ordered Mg₀.₂₅Cd₀.₇₅Te (#156), [1-100] axis strained uniaxially by +2% by PBEsol (remark: without LO-TO splitting) -> highest zone-center phonon 254 cm⁻¹
Ga₃AgAs₂Se₂ (#115) by HSE06 -> calculated smallest direct gap 0.988 eV
Ti3In3Al2 (P-62m) by PBEsol -> bulk modulus 100 GPa
SnLiP (#156) by rev-vdW-DF2 -> elastic constant C33 33.99 GPa, elastic constant C44 6.50 GPa, Poisson's ratio (Hill average) 0.286, longitudinal speed of sound in a polycrystal 3.532 km/s, transverse speed of sound in a polycrystal 1.932 km/s, elastic Debye temperature 227.8 K
Al₉CuMo₂ (#149) by PET-MAD-S 1.6 (machine-learned potential) -> bulk modulus 115 GPa
BiCdCsCl₆ (#149) by HSE06 -> bulk modulus 13 GPa
ZnLaPO (#166) by HSE03 -> lowest optical phonon at the zone centre (negative if imaginary) 77.78 cm⁻¹
RbScO2 (P4/nmm) by PBEsol -> formation energy -2.77 eV per atom
Ba2MgAlBO6 (R3m) by r²SCAN+D4 (remark: doubtful: the cell and its end members may not have kept one structure) -> energy of mixing from Ba2MgB2O6 and Ba2MgAl2O6 in the R-3m structure 15.32 meV/atom
Sn₂Cu₅Ni (#38) by PBEsol -> formation energy -0.05 eV per atom
Sn3Si4C3 (R3m), +3% biaxial strain in the (0001) plane by HISS (remark: doubtful) -> density of states within about 0.2 eV of the Fermi level 0.046 states/eV per atom, energy relative to the unstrained cell 21.56 meV/atom
ordered Mg₀.₂Cd₀.₈Se (#119) by PBEsol (remark: doubtful) -> mean electronic relative permittivity 7.101, long-wavelength refractive index (mean over directions) 2.665
Ni₂La₃ (#69) by MACE-MPA-0 (machine-learned potential) -> volume 25.6 Å³ per atom
Pb5SiC2 (R3m) by LDA -> formation energy 0.93 eV per atom
Ti2PdFeZn2In2 (P-4m2) by PBEsol -> formation energy -0.23 eV per atom
CuAuBa₂ (#38) by r2SCAN -> density of states within about 0.2 eV of the Fermi level 0.722 states/eV per atom, mean Fermi velocity 4.272 10⁵ m/s, Drude plasma energy (mean over directions) 3.557 eV, resistivity times mean free path, ρλ (mean over directions) 19.38 10⁻¹⁶ Ω m²
MoS₂ (#136) by PBEsol -> density of states within about 0.2 eV of the Fermi level 0.562 states/eV per atom
ZrSnSe₄ (#82) by HSE06 -> calculated smallest direct gap 1.929 eV
InZnSm₂ (#123) by HSE06 (remark: doubtful: the cells may be in different spin or electronic states, so their differences needn't come from the stated change) -> density of states within about 0.2 eV of the Fermi level 0.630 states/eV per atom, spin polarisation near the Fermi level -7.37 %, largest spin moment on one atom 5.924 μB
Ti₂SiGeO₈ (#119), lattice parameters set to Hf₂SiGeO₈ values by HISS -> lowest optical phonon at the zone centre (negative if imaginary) -135.7 cm⁻¹
CaHOF (#160), (0001) biaxial strain, ε = +1.6% by r2SCAN -> lattice constant a 3.633 Å, lattice constant c 14.68 Å, density 2.259 g/cm³, mean distance to the nearest neighbour 1.528 Å, shortest distance from H to its first shell of neighbours 0.969 Å, longest distance from H to its first shell of neighbours 0.969 Å
InNi₅ (#189) by r2SCAN (remark: doubtful) -> shear modulus (Hill average) 59.58 GPa, Young's modulus (Hill average) 160.3 GPa, elastic constant C11 241.7 GPa, elastic constant C12 141.0 GPa, elastic constant C13 120.2 GPa, elastic constant C33 318.8 GPa
GaCuPd₄P (#123) by PBEsol -> phonon-limited resistivity at 300 K 11.7 μΩ cm
Ca₂Sr₂P₂S (#139) by r²SCAN-L -> volume 28.8 Å³ per atom
In₃V₂HfTi₆ (#65) by r2SCAN -> density of states within about 0.4 eV of the Fermi level 1.096 states/eV per atom
CuTi₂As₄ (#115) by PBEsol (remark: without LO-TO splitting) -> highest zone-center phonon 267 cm⁻¹
HP-Bi₂O₃, (10-10) biaxial strain, ε = +0.8% by r2SCAN (remark: without LO-TO splitting) -> highest zone-center phonon 568 cm⁻¹
CaCo2SiSb (I4mm), +2.4% biaxial strain in the (001) plane, other dimensions held by HSE06 -> calculated band gap 0.00 eV
27R-SiC, [1-100] axis strained uniaxially by -1.5% by HSE06 -> calculated smallest direct gap 4.179 eV, energy relative to the unstrained cell 3.648 meV/atom, uniaxial stress, positive in tension -7.592 GPa; vs expt.: unstrained SiC (cubic, F-43m): smallest direct gap = 6.0 eV (300 K)
AlPd₂TiSr (#119) by LDA -> density of states within about 0.2 eV of the Fermi level 1.183 states/eV per atom
Cd2Be2S3Se (Pmm2) by PET-OMat-S (machine-learned potential) -> formation energy -0.73 eV per atom
Ta4CN (P-3m1) by BEEF-vdW -> lowest optical phonon at the zone centre (negative if imaginary) 70.17 cm⁻¹